Simulation summary

crystal & space group & system & functional & remark & largest on-site spin moment [Bohr magnetons] \\
\hline
trigonal Mn$_{2}$Li$_{14}$O$_{9}$ & P-3 & +2% isotropic strain within the (0001) plane & PBEsol+U & - & 4.468 \\
orthorhombic Cr$_{2}$VTiN$_{4}$ & Pmmm & - & DFT-HSE06 & doubtful & 2.713 \\